Calculated properties

* Zn2NCl in Pna21: DFT (r2SCAN) ε(0) 18.2